Computed values

[r²SCAN+rVV10] 2 Re atoms clustered on an α-cristobalite SiO2(101) surface having 4.9 single surface hydroxyls (one OH per Si) per nm² (remark: this method missed its lab check; reactions weren't searched for, so a lower one may exist): relative energy of the surface-bond-cleaving geometry versus the lowest-lying intact geometry = -1.05 eV
[TASK] Si• dangling bond, back-bonded to C, C and O, near the SiO2/3C-SiC(001) interface, 0.7 Å into the 3C-SiC from interface 1 (remark: one site in one model; shallow levels aren't counted): stable charge with the Fermi level at the VBM of 3C-SiC = 1 e, stable charge with the Fermi level at the CBM of 3C-SiC = 0.00 e
[ωB97M-V/SMD//B3LYP-D4 with no outer waters] [WO2Cl2(OH)2]²⁻(aq) + H⁺(aq) + e⁻ ⇌ [WOCl2(OH)3]²⁻(aq) (remark: this method missed its lab check; the method's mean absolute error on like measurements is 0.49 V): standard electrode potential relative to the standard hydrogen electrode (SHE) = -0.44 V
[r²SCAN+rVV10 on rev-vdW-DF2 geometries] pristine TiN(100), ordered monolayer of the alcohol C12H26O (R-OH → RO* + ½ H2, R = dodecyl) (remark: not checked against measurements; a small difference, which magnifies errors): ΔE per added molecule (3.20 → 3.74 molecules/nm², ΔE < 0 favorable) = -2.3 eV, ΔE per added molecule (3.74 → 4.48 molecules/nm², ΔE < 0 favorable) = -2.3 eV
[ωB97X-D3(BJ)] transition state of the gas-phase protolysis SiH(N(CH3)2)3 + HCl → SiHCl(N(CH3)2)2 + HN(CH3)2, on the singlet surface: magnitude of ν_imag = 97 cm⁻¹, total Hirshfeld charge of the reactant 1 fragment = 0.17 e
[hybrid DFT (HSE06)] O vacancy near the interface of HfO2/SiO2 on Si(001), second SiO2/HfO2 interface (3), 0.4 Å into the amorphous SiO2, mixed site with 2 Hf and 1 Si bonds (remark: one site in one model; one charge is only metastable; this method missed its lab check): (+1/0) charge transition level above the Si VBM = -1.43 eV, (+1/0) charge transition level below the CBM of Si = 2.56 eV, Fermi level above the amorphous HfO2 VBM at which charge states +1 and 0 have equal formation energy = 1.78 eV, thermodynamic transition level (+1/0), energy below the conduction band minimum of amorphous HfO2 = 3.77 eV, Fermi level above the amorphous SiO2 VBM at which charge states +1 and 0 have equal formation energy = 2.42 eV, thermodynamic transition level (+1/0), energy below the conduction band minimum of amorphous SiO2 = 5.06 eV
[DD-PBE0 on HSE06 geometries] β-Ga2O3, N-Zn pair (N_{O}–Zn_{Ga}), charge +3, spin 1/2, on the Ga site with 4 O at a mean 1.84 Å and the O site with 3 Ga at a mean 1.91 Å, about Cs symmetry, nucleus: Zn with 3 O at 1.85 to 1.92 Å, part of the defect, 2.35 Å from the atom with the most spin: ⁶⁷Zn quadrupolar coupling constant CQ = 58.0 MHz, net unpaired spin inside the atomic Voronoi polyhedron = 0.019 electrons
[DD-PBE0 on HSE06 geometries] monoclinic O2Zr [P2_1/c, no. 14], Tc-on-Zr substitution (Tc_{Zr}), charge -1, spin 1, about C1 symmetry, nucleus: O with 2 Zr at 2.00 to 2.13 Å and 1 Tc at 2.02 Å, 2.02 Å from the atom with the most spin: ¹⁷O Fermi contact term = 0.09 MHz, ¹⁷O anisotropic hfi parameter (A∥ − a)/2 = -2.85 MHz, ¹⁷O NQCC = -2.39 MHz, net unpaired spin inside the atomic Voronoi polyhedron = 0.037 electrons
[RPBE ΔSCF on r²SCAN+rVV10 geometries] adsorbate-free Mo (110) facet, surface Mo atom (bonded to 10 Mo, and to Mo of the adsorbate; 0.1 Å above the adsorbate-free surface's top heavy atom) beside intact adsorbed Mo(C6H6)2, 0.89 nm⁻² coverage (remark: its lab check passed, but had no case like this; partly dissociated, with a bond stretched by over 18%): EB(Mo 3d5/2) (EF = 0, calibrated to one experimental line) = 227.71 eV, Mo 3d5/2 BE shift from the substrate signal = -0.19 eV
[LAK on r²SCAN geometries] amorphous In-Zn oxide (In:Zn = 2:1), O atom (bonded to 3 In; 2.79 Å from the defect) at an O vacancy holding one H (charge +1; as H on metal; the missing O was bonded to 3 In and 1 Zn; nearest metals In at 2.1 Å, Zn at 2.4 Å, In at 2.6 Å, In at 2.7 Å and In at 3.0 Å) (remark: such values missed their lab check; a learned potential made the glass; includes a lasting rearrangement of the glass): nuclear quadrupole coupling constant C_Q of ¹⁷O = 3.74 MHz
[hybrid DFT (HSE06)] wurtzite CdS [P6_3mc, no. 186], Pb-on-Cd substitution (Pb_{Cd}) (remark: spin-orbit coupling matters here, and is left out): double donor level (2+/+) above Ev = 0.49 eV, double donor level (2+/+) below Ec = 1.74 eV, donor level (+/0) above Ev = 0.85 eV, donor level (+/0) below Ec = 1.38 eV
[DFT-PBEsol] WC [P-6m2], WC-type structure, in biaxial tension in (0001), equal strains in the plane, free along its normal: average in-plane true stress at 0.8% biaxial strain = 7.02 GPa, average in-plane true stress at 2% biaxial strain = 16.7 GPa, average in-plane true stress at 4% biaxial strain = 30.5 GPa, average in-plane true stress at 6% biaxial strain = 42.0 GPa, average in-plane true stress at 8% biaxial strain = 51.1 GPa, average in-plane true stress at 10% biaxial strain = 58.4 GPa
[LAK on r²SCAN geometries] amorphous In-Zn-O with In:Zn = 1:2, O atom (bonded to 1 In and 3 Zn; 3.16 Å from the defect) at an O vacancy holding one H (charge -1; as H on metal; the missing O was bonded to 4 Zn; nearest metals Zn at 1.6 Å, Zn at 1.6 Å, Zn at 1.8 Å, Zn at 2.1 Å and Zn at 3.3 Å) (remark: such values missed their lab check; a learned potential made the glass; it may ionize in a larger cell; metals trap two of the electrons, and in HSE06 such forms are almost never as stable as charge +1): nuclear quadrupole coupling constant C_Q of ¹⁷O = -1.53 MHz
[binary-encounter-Bethe (BEB) theory on Hartree-Fock orbitals with an ωB97M-V threshold] gaseous SiMe2(NCO), name: (isocyanato)dimethylsilicon (remark: this method missed its lab check): peak electron-impact TICS = 12.7 Å²
[DFT (r2SCAN)] near-interfacial V_Si center in a Si2N2O-on-Si(001) stack, Si region, 2.3 Å from interface no. 1, 4 Si in the site's first coordination shell, εF at the Si valence band top, atoms exchanged with elemental Si (remark: one site in one model; a nearby site is lower; a lower state of another sort isn't counted; not converged with the cell's size; not checked against measurements): formation energy (q = -2) = 5.17 eV
[HSE06 on r²SCAN+rVV10 geometries] tetragonal (P42/nmc) Hf0.5Zr0.5O2 with Lu on 6.25% of the cation sites and compensating vacancies on 1.56% of the O sites, clamped to the polar phase's (001) plane at 0% biaxial strain, in its own lowest orientation, one quasi-random Hf15Zr15Lu2O63 cell (remark: not checked against measurements; the tetragonal cell is distorted, and is tetragonal only on average): HOMO offset relative to the polar Pca2_1 film, with levels aligned at the anions = -0.10 eV, CBM position referenced to the CBM of the polar Pca21 film, using anion alignment = 0.73 eV
[r²SCAN+rVV10] clean (110)-oriented InP surface, reaction SbH3(g) → SbH2* + H* (dissociative adsorption; SbH2 goes to the In atom and H to the P atom) at two bonded surface atoms (bare In and bare P), A_cell = 1.47 nm² (remark: not checked against measurements): initial-state adsorption energy ΔE_ads (negative if energetically favourable) = -0.66 eV, E(product) − E(separated reactants) = -1.20 eV
[r²SCAN on r²SCAN+rVV10 geometries] bare (-111) surface of monoclinic HfO2, C atom (in C4H12NSi; bonded to 3 H and C; one of 2 alike) of the adsorbed product of the step SiH2(NEt2)2 → SiH2(NEt2)* + NEt2*, 0.76 nm⁻² coverage (remark: the product may have lower forms): Q_Bader of C (ground state) = 0.01 e, Q_Bader of C (final state, incl. core-hole charge) = -1.11 e, extra electrons in the adsorbate's Bader volumes with the core hole relative to the ground state (overestimate of charge transfer) = 0.13, difference between the highest and lowest initial-state C 1s shifts of like atoms = 0.07 eV
[r²SCAN on HSE06 geometries] zircon-type HfO4Si, La-Ti pair (La_{Hf}–Ti_{Hf}), charge +1, spin 1, about C1 symmetry, nucleus: Ti with 7 O at 1.91 to 2.10 Å, part of the defect, 3.03 Å from the atom with the most spin: net unpaired spin inside the atomic Voronoi polyhedron = -0.005 electrons
[LAK on r²SCAN geometries] AlP (F-43m) with a substitutional cadmium concentration of 1.5×10²¹ cm⁻³ (6.25% of the aluminum sublattice), periodic charge-neutral doping, pristine r2SCAN lattice constants, SOC not included (remark: not checked against measurements): E_VBM − EF of the pure host at equal hole concentration with a homogeneous compensating background charge = 0.205 eV
[DFT (r2SCAN)] a-In–Ga–Zn–O with cation ratio In:Ga:Zn = 2:1:2, In atom (bonded to 5 O; 2.42 Å from the defect) at an O vacancy with one H 3.5 Å away (charge -1; as H on metal; the missing O was bonded to 1 In, 1 Ga and 1 Zn; the metals nearest to the vacant site are Zn at 1.7 Å, In at 1.9 Å, In at 2.4 Å, Zn at 3.3 Å and In at 3.4 Å) (remark: such values missed their lab check, which had only other elements; a learned potential made the glass; it may ionize in a larger cell; metals trap two of the electrons, and in HSE06 such forms are almost never as stable as charge +1): nuclear quadrupole interaction constant C_Q(¹¹⁵In) = 259 MHz, quadrupolar asymmetry parameter ηQ = 0.72
[r²SCAN ΔSCF on HSE06 geometries] HfO2 on Ge(001), O atom (bonded to 3 Hf at 2.06 to 2.26 Å; 4.0 Å from the defect's centre; 3.0 Å into the amorphous HfO2 from the interface) at a Ge dangling bond (backed by three Ge) with added Cl (charge 0; 0.2 Å into the amorphous HfO2 from the interface) in a stack (remark: atoms' shifts narrowly missed their lab check; one small model of the interface; includes a wider rearrangement of the stack): O 1s binding energy shift with respect to the same atom without the defect = -0.29 eV
[HISS] near-interfacial V_Ge center in a GeO2-on-Ge(001) stack, d = 7.9 Å into Ge from interface 1, 4 bonded Ge neighbours (remark: one site in one model; shallow levels aren't counted): stable charge state q for EF = EV (Ge) = 0.00 e, stable charge q with the Fermi energy at the bottom of the Ge conduction band = -3 e
[G0W0@ωB97X-D3(BJ)//ωB97X-D3(BJ)] gaseous GaCl2(NH2), name: amidodichlorogallium (remark: not checked against measurements): BE of occupied level 8 (levels counted from the highest, degeneracies grouped) = 17.3 eV, BE of occupied level 9 (levels counted from the highest, degeneracies grouped) = 24.7 eV, BE of occupied level 10 (levels counted from the highest, degeneracies grouped) = 25.3 eV, BE of occupied level 11 (levels counted from the highest, degeneracies grouped) = 26.4 eV, BE of occupied level 12 (levels counted from the highest, degeneracies grouped) = 27.6 eV, BE of occupied level 13 (levels counted from the highest, degeneracies grouped) = 27.7 eV
[r²SCAN ΔSCF on HSE06 geometries] amorphous Al2O3 film on amorphous InGa3Zn2O8, Zn atom (bonded to 3 O at 1.82 to 1.99 Å; 2.8 Å from the defect's centre; 0.2 Å into the amorphous InGa3Zn2O8 from the interface) at an O vacancy (charge +2; 0.2 Å into the amorphous InGa3Zn2O8 from the interface) in a stack (remark: atoms' shifts narrowly missed their lab check; one small model of the interface; includes a wider rearrangement of the stack): Zn 2p binding energy shift with respect to the same atom without the defect = 1.31 eV
[DFT (r2SCAN)] AlN [P6_3mc, no. 186], Be substituting for Al at a c-type threading screw dislocation (TSD), pure screw, b = [0001] along its own line, minimum-energy core found, single defect in a cell 10.0 Å long along the line (remark: not checked against measurements): charge transition level ε(+1/-1) at the dislocation core, relative to the bulk VBM = 2.11 eV, bulk defect level (0/-1) above Ev = 0.51 eV
[RPBE//rev-vdW-DF2] surface reaction CH3CH(CH3)OH_ads → CH3CH(CH2)OH_ads + H_ads on Ir(111) with 2.9 × 10¹⁴ cm⁻² of preadsorbed PF3, slab cell with a surface area of 1.03 nm²: forward activation barrier from the adsorbed reactant = 1.08 eV, difference in gas-referenced transition-state energy between the covered and clean surfaces (covered − clean) = 0.22 eV
[DFT (r2SCAN)] Al3Ir [P6_3/mmc, no. 194], freestanding (11-20) thin film (t = 0.85 nm), decomposed using atomic-sphere projections, conduction along [1-100] at 300 K, film of 4 atomic planes: ballistic conductance projected onto layer 1 from the top (Al + Ir), normalized to the total = 29.8 %, ballistic conductance projected onto layer 2 from the top (Al + Ir), normalized to the total = 20.2 %
[RPBE on r²SCAN geometries] an extra La atom in amorphous W39Si23N38, relaxed from the largest voids, mean over sites (remark: the same calculation in r2SCAN missed its lab check; a learned potential made the glass; the glass settled further at some sites; some hops end in hardly any well; single hops understate the barrier to diffusion): lowest single-hop migration barrier = 3.37 eV
[PBEsol at r²SCAN's lattice] zinc-blende SeZn [F-43m, no. 216], Li-vacancy pair (Li_{Zn}–V_{Se}), charge +1, C3v symmetry, local vibrational mode: the only one, 2-fold degenerate (remark: the structure may be metastable in r2SCAN): vibrational wavenumber in the harmonic approximation using a cell with 64 sites and a single k point = 427 cm⁻¹
[hybrid DFT (HSE06)] Y on Hf's site near the interface of amorphous HfO2 on amorphous InGaZn4O7, 0.7 Å into the amorphous HfO2 from interface 1, at a site bonded to 5 O (remark: one site in one model; involves a charge at which the stack's own anions bond to each other; this method missed its lab check; includes rebonding): 1D configuration coordinate offset ΔQ, charge states +1/-1 = 12.6 amu^½ Å
[RPBE on r²SCAN geometries] N3Nb4 [I4/mmm, no. 139], Zn diffusion by exchange with a vacancy, at a Nb lattice site with a paired Nb vacancy, rich limits bounded by the pure elements or by spontaneously forming vacancies, no competing compounds included (remark: the same calculation in r2SCAN missed its lab check; diffusion in real samples may be far faster): activation energy for diffusion including vacancy formation in the niobium-rich limit = 4.51 eV, activation energy for diffusion including vacancy formation in the nitrogen-rich limit = 3.14 eV